Computed values

At the r²SCAN-D4//ωB97X-D3(BJ) level, Mo⁻ production from gas-phase MoF by electron attachment with F atom loss (remark: not checked against measurements) shows a thermochemical reaction threshold ΔE(0 K) of 4.50 eV.
At the ωB97M-V//ωB97X-D3(BJ) level, the gas-phase dissociative electron attachment e⁻ + SiMe3(NEt2) → SiMe3⁻ + NEt2 (remark: not checked against measurements) shows a thermochemical reaction threshold ΔE(0 K) of 3.18 eV.
At the CCSD(T)//ωB97X-D3(BJ) level, the electron-attachment-induced fragmentation of vapor-phase IrCl3 into IrCl2⁻ and neutral Cl (remark: not checked against measurements) shows a thermochemical reaction threshold ΔE(0 K) of -0.67 eV.
At the r²SCAN-D4//ωB97X-D3(BJ) level, the gas-phase DEA reaction IrCl2Br + e⁻ → IrClBr + Cl⁻ (remark: not checked against measurements) shows a thermochemical reaction threshold ΔE(0 K) of -0.79 eV.
According to ωB97M-V//ωB97X-D3(BJ), the gas-phase dissociative ionization e⁻ + HfCp(OMe)2 → HfCp(OMe)⁺ + OCH3 + 2 e⁻ (remark: not checked against measurements) has a thermochemical reaction threshold ΔE(0 K) of 10.87 eV.
According to ωB97M-V//ωB97X-D3(BJ), Cl⁺ fragment ion production via e⁻ + AlCl3(NH3) → AlCl2(NH3) + Cl⁺ + 2e⁻ in the gas phase (remark: not checked against measurements) has a thermochemical reaction threshold ΔE(0 K) of 18.44 eV.
According to B2GP-PLYP-D3(BJ)//ωB97X-D3(BJ), the gas-phase ion-pair formation e⁻ + AlBr3(thf) → AlBr3⁻ + THF⁺ + e⁻ (thf: tetrahydrofuran) (remark: not checked against measurements) has a thermochemical reaction threshold ΔE(0 K) of 9.43 eV.
At the PBE0-D3(BJ)//ωB97X-D3(BJ) level, the SiH3⁻ + AlH2 fragmentation channel in DEA to gaseous AlH2(SiH3) (remark: not checked against measurements) shows a thermochemical reaction threshold ΔE(0 K) of 1.55 eV.
According to r²SCAN-D4//ωB97X-D3(BJ), the gas-phase DEA reaction TiCl(NH2)3 + e⁻ → Ti(NH2)3 + Cl⁻ (remark: not checked against measurements) has a thermochemical reaction threshold ΔE(0 K) of 1.16 eV.
At the r²SCAN-D4//ωB97X-D3(BJ) level, Cl⁺ fragment ion production via e⁻ + IrO2Cl2 → IrO2Cl + Cl⁺ + 2e⁻ in the gas phase (remark: not checked against measurements) shows a thermochemical reaction threshold ΔE(0 K) of 14.73 eV.
According to ωB97M-V//ωB97X-D3(BJ), the ionizing electron–Ti(SH)2 collision producing Ti(SH) + SH⁺ + 2e in the gas phase (remark: not checked against measurements) has a thermochemical reaction threshold ΔE(0 K) of 14.13 eV.
At the B2GP-PLYP-D3(BJ)//ωB97X-D3(BJ) level, the gas-phase dissociative ionization e⁻ + Hdmae → (CH3)2NCH2CH2⁺ (rearranged) + OH + 2 e⁻ (parent molecule: 2-dimethylaminoethanol) (remark: this method's mean absolute error is over its lab check's limit) shows a thermochemical reaction threshold ΔE(0 K) of 8.61 eV.
According to r²SCAN-D4//ωB97X-D3(BJ), electron-impact ion-pair formation from gas-phase NbS2 giving NbS⁺ and S⁻ (remark: not checked against measurements) has a thermochemical reaction threshold ΔE(0 K) of 10.51 eV.
According to ωB97M-V//ωB97X-D3(BJ), the gas-phase dissociative electron attachment e⁻ + GaH3(PMe3) → GaH2(PMe3)⁻ + H (remark: not checked against measurements) has a thermochemical reaction threshold ΔE(0 K) of 2.76 eV.
According to PBE0-D3(BJ)//ωB97X-D3(BJ), the gas-phase dissociative electron attachment e⁻ + WFCl5 → WCl5 + F⁻ (remark: not checked against measurements) has a thermochemical reaction threshold ΔE(0 K) of 0.50 eV.
At the B2GP-PLYP-D3(BJ)//ωB97X-D3(BJ) level, the gas-phase DI channel e⁻ + HfOCl2 → 2e⁻ + HfOCl⁺ + Cl (remark: not checked against measurements) shows a thermochemical reaction threshold ΔE(0 K) of 12.60 eV.
According to PBE0-D3(BJ)//ωB97X-D3(BJ), electron-impact ion-pair formation from gas-phase RhF2 giving RhF⁺ and F⁻ (remark: not checked against measurements) has a thermochemical reaction threshold ΔE(0 K) of 10.24 eV.
According to r²SCAN-D4//ωB97X-D3(BJ), the gas-phase dissociative ionization e⁻ + SiH2Et2 → SiHEt2⁺ + H + 2 e⁻ (remark: not checked against measurements) has a thermochemical reaction threshold ΔE(0 K) of 10.35 eV.
At the B2GP-PLYP-D3(BJ)//ωB97X-D3(BJ) level, the gas-phase dissociative electron attachment e⁻ + tBuNHNH2 → (CH3)3CNNH2⁻ + H (parent molecule: tert-butylhydrazine) (remark: not checked against measurements) shows a thermochemical reaction threshold ΔE(0 K) of 3.29 eV.
At the PBE0-D3(BJ)//ωB97X-D3(BJ) level, the gas-phase ion-pair formation e⁻ + IrF2 → IrF⁺ + F⁻ + e⁻ (remark: not checked against measurements) shows a thermochemical reaction threshold ΔE(0 K) of 10.99 eV.
At the r²SCAN-D4//ωB97X-D3(BJ) level, the gas-phase dissociative ionization e⁻ + GeCl2(NEt2) → GeCl(NEt2) + Cl⁺ + 2 e⁻ (remark: not checked against measurements) shows a thermochemical reaction threshold ΔE(0 K) of 15.24 eV.
According to r²SCAN-D4//ωB97X-D3(BJ), the gas-phase DEA reaction TiFCl3 + e⁻ → TiFCl2 + Cl⁻ (remark: not checked against measurements) has a thermochemical reaction threshold ΔE(0 K) of 0.64 eV.
According to PBE0-D3(BJ)//ωB97X-D3(BJ), the gas-phase dissociative ionization e⁻ + Mo(NtBu)(NMe2) → Mo(NtBu)⁺ + NMe2 + 2 e⁻ (remark: not checked against measurements) has a thermochemical reaction threshold ΔE(0 K) of 9.37 eV.
At the ωB97M-V//ωB97X-D3(BJ) level, the gas-phase dissociative ionization e⁻ + 2-C5F8 → CF3CCCF2 + CF3⁺ + 2 e⁻ (parent molecule: octafluoro-2-pentyne) shows a thermochemical reaction threshold ΔE(0 K) of 12.53 eV.